First-principles data

Crystal, Space group, Case, Functional, Remark, Result
Hg2SeTe, P3m1, -, HISS+SOC, "doubtful: the k-points may have missed a band edge, or a crossing of bands", computed band gap 0.34 eV
Pb2RuBaO6, No. 148, at the lattice parameters of CaRuPb2O6, DFT-PBEsol, -, density of electronic states g(E) within roughly 0.2 eV on either side of the Fermi level 0.386 states/eV per atom; spin polarization near the Fermi level -1.08 %; largest atomic spin magnetic moment 0.620 μB
Ga2Pd2ScY, No. 164, -, PET-OMAD-S (machine-learned potential), -, "elastic tensor component C44 26.04 GPa; VRH Poisson's ratio 0.345; speed of sound (longitudinal, polycrystalline) 4.392 km s⁻¹; isotropic aggregate VS 2.134 km s⁻¹; Debye temperature derived from elastic moduli 271.7 K"
TiHf2S3Se3, No. 156, -, r²SCAN+D3(BJ), -, ΔHf -1.61 eV per atom
Nb2O2IBr3, No. 1, +3% [010] uniaxial strain, optB88-vdW, -, atomic volume 24.4 Å3/atom
Li3PTeSe3, Cm, +0.75% biaxial strain in the (100) plane, BLYP, -, atomic volume 26.7 Å3/atom
NbRhO4, No. 109, -, r²SCAN+rVV10, -, ΔHf -2.11 eV per atom
Pd4S, P-421c, "+2% uniaxial strain along [110], other dimensions held", r²SCAN+D3(BJ), -, computed band gap 0.00 eV
Al2Co3Nb, No. 123, P = 20 GPa, DFT-r2SCAN, -, lattice parameter a 2.708 Å; c-axis lattice parameter 9.150 Å; crystal density 8.013 g/cm³; average nearest-neighbor distance ⟨dNN⟩ 2.407 Å; shortest Nb–neighbor distance in the first coordination shell 2.612 Å; longest Nb–neighbour distance in the first coordination sphere 2.708 Å
Y3AuCu2, P4/mmm, -, DFT-r2SCAN, -, ρ0λ along c 15.16 10⁻¹⁶ Ω m²
PtRh2LuB, No. 123, -, AM05, without LO-TO splitting, highest Γ-point phonon frequency 619 1/cm
Zn2SSe, R3m, +2% biaxial strain in the (0001) plane, optB88-vdW, -, atomic volume 22.7 Å3/atom
TaRbSCl4, No. 5, "(010)-plane biaxial strain: +2%, cell clamped out of plane", DFT-r2SCAN, -, computed band gap 2.89 eV
B19 MoRh, Pmma, -, DFT-PBEsol, without LO-TO splitting, highest Γ-point phonon frequency 225 1/cm
Ge7S2SeTe4, No. 160, -, PET-MAD-S 1.6 (machine-learned potential), -, lowest ω_opt(Γ) (< 0 if imaginary) 27.62 1/cm
ZnPb3SeTe3, No. 8, -, DFT-PBEsol, -, atomic volume 31.3 Å3/atom
SnNbTa, No. 107, -, PET-OMat-S (machine-learned potential), -, ΔHf -0.07 eV per atom
B7P2N3Sb2, No. 160, -, DFT-r2SCAN, -, ΔHf 0.28 eV per atom
RuCo2Ag, P3m1, at 3 GPa, OFR2, -, density of electronic states g(E) within roughly 0.2 eV on either side of the Fermi level 0.869 states/eV per atom; average band velocity magnitude at EF 3.278 10⁵ m/s; spin polarization near the Fermi level -9.72 %; largest atomic spin magnetic moment 1.746 μB
Ga2Mg2O5, No. 160, -, DFT-r2SCAN, -, atomic volume 10.9 Å3/atom
CuPt2Si, No. 123, -, DFT-HSE06, -, computed band gap 0.00 eV
LuGeS, P4/nmm, -, DFT-PBEsol, -, "ρab (phonon-limited, 300 K) 12.95 μΩ-cm; phonon-induced electrical resistivity in the c direction at 300 K 197.2 μΩ-cm; λ 0.534; electron mean free path at 300 K 8.056 nm"
Cu2LiPSe4, No. 121, -, DFT-PBEsol, -, G_Hill 20.65 GPa; modulus of elasticity (Hill average) 55.16 GPa; elastic tensor component C11 73.89 GPa; elastic tensor component C12 45.76 GPa; elastic tensor component C13 48.11 GPa
CoAlGe, P4/nmm, "+2% biaxial strain in the (110) plane, other dimensions held", PET-OMat-S (machine-learned potential), -, lowest ω_opt(Γ) (< 0 if imaginary) 127.1 1/cm